DFT results

| compound | symmetry | system | method | IP [eV] |
|---|---|---|---|---|
| orthorhombic Ag2ClBr | Fmm2, no. 42 | (100) facet, 5.6 Å thick layer | r²SCAN | 6.22 |
| RbGaSbH | P3m1 | (11-20) surface, 10.9 Å film | HSE | 4.30 |
| AgAuAl2O4 | P-6m2 | (11-20) surface, 7.2 Å film | mBEEF | 4.48 |
| trigonal MgCd3Se3Te | P3m1, no. 156 | (11-20) facet, 10.9 Å thick layer | HISS | 6.24 |